First-principles data

compound; space group; system; theory; remark; calculated band gap [eV]
HgPb2Sn2S5; Cm, monoclinic; in the Sn2Pb2HgSe5 lattice; DFT-HSE06; doubtful: a control may not isolate what it is meant to, or may not be quite as described; 0.6
H8TiN2F6; P-3m1, trigonal; under 3 GPa; HSE06+D3; -; 7.2
Fr2TeCl6; Fm-3m, cubic; -; DFT-HSE06; -; 3.6
ZnCaBaP2; Cmc2_1, orthorhombic; -; B1WC; -; 1.4